Simulation summary

rev-vdW-DF2 run on CHNH adsorbed on Ru(10-11) finished: minimum adsorbate–surface C–Ru distance = 2.09 Å, minimum adsorbate–surface N–Ru distance = 2.08 Å, r(C–H) within the adsorbate = 1.10 Å, r(C–N) within the adsorbate = 1.40 Å, r(N–H) within the adsorbate = 1.03 Å
HSE06 on r2SCAN geometries run on InGaZnO₄ with an amorphous structure, O atom (neighbours Ga at 1.77 Å (which has 3 O), Ga at 1.88 Å (5 O), Zn at 2.00 Å (4 O); 3.02 Å from the defect) at an O vacancy (charge +1; the missing O was bonded to 2 Ga and 1 Zn; nearest metals Ga at 1.8 Å, Ga at 1.8 Å, Zn at 2.4 Å, Ga at 3.9 Å and In at 3.9 Å) (remark: a learned potential made the glass; this form is never the stable one in HSE06) finished: spin-up minus spin-down s-electron count in the atomic PAW sphere = 0.003 electrons, on-site p spin magnetisation within the PAW radius = 0.062 electrons